| Compound | Symmetry | Theory | Remark | Result |
|---|---|---|---|---|
| C20H13I | R-3 | r²SCAN+rVV10 | - | VB1–VB2 splitting 0.00 eV |
| Ir2O6Sc | P-31m | DFT-r2SCAN | metallic, and in good metals electrons carry most of the heat | bulk modulus divided by modulus of rigidity 3.61; speed of sound (longitudinal) 5.46 km/s; shear wave velocity 2.45 km/s; average sound velocity 2.77 km/s; Debye temperature 367 K; lower limit of lattice thermal conductivity 1.1 W/m·K |
| Al3PdSr | Cmcm | DFT-r2SCAN | - | electric field gradient (EFG) Vzz at strontium nuclei -1.61 ×10²¹ V/m²; η of the EFG at Sr 0.32; Sr NQCC (absolute value) 11.9 MHz; max. NQR freq. (Sr) 1.96 MHz; electric field gradient (EFG) Vzz at palladium nuclei 3.44 ×10²¹ V/m²; η of the EFG at Pd 0.27 |
| HgI3Pu | P-1 | r²SCAN+rVV10 | - | magnetization M 0.00 μB/atom |
| RbTl2TaF8 | P2/m | DFT-HSE06 | - | calculated direct band gap 4.27 eV; calculated band-gap energy (incl. SOC) 4.14 eV; calculated direct gap Eg,dir with spin-orbit coupling included 4.19 eV |
| Mg5Zr3 | Cmmm | DFT-r2SCAN | - | zirconium 4d density of states at the Fermi energy per eV per zirconium atom 1.29 |
| Hf3N8NbZr3 | R-3m | DFT-r2SCAN | - | Hf 5d electron count per atom (filled states) 2.2; hafnium 5d band centre (filled states only, Fermi level at zero) -4.73 eV; Zr 4d electron count per atom (filled states) 2.4; zirconium 4d band centre (filled states only, Fermi level at zero) -4.22 eV; Nb 4d electron count per atom (filled states) 3.1; niobium 4d band centre (filled states only, Fermi level at zero) -4.83 eV |
| borane trimethylamine complex | R3m | r²SCAN+rVV10 | - | VB1–VB2 splitting 0.00 eV |
| Ni4AlGe | Pmc21 | DFT-r2SCAN | - | elastic stiffness C44 41.1 GPa; elastic stiffness C55 92.0 GPa; elastic stiffness C66 92.8 GPa |
| D022 MoNi3 | - | DFT-r2SCAN | - | shear elastic modulus 102 GPa; modulus of elasticity 270 GPa; transverse contraction ratio 0.32; density 9.77 g cm⁻³; incompressibility K 256 GPa; universal anisotropy index A^U 0.70 |
| C10H16O3 | P21 | r²SCAN+rVV10 shifted to the HSE06 gap | - | refractive index n (λ → ∞) 1.57; ε∞ 2.45; RI at 589 nm 1.58; birefringence in the long-wavelength limit 0.050; optical anisotropy Δn (589 nm) 0.053; Abbe's number 68 |
| B2CuIr5Mg2 | P4/mbm | DFT-r2SCAN | - | imaginary part of the interband dielectric function at 0.5 eV 46; imaginary part of the interband dielectric function at 0.75 eV 31; imaginary part of the interband dielectric function at 1 eV 20; imaginary part of the interband dielectric function at 1.25 eV 26; imaginary part of the interband dielectric function at 1.5 eV 25; imaginary part of the interband dielectric function at 2 eV 14 |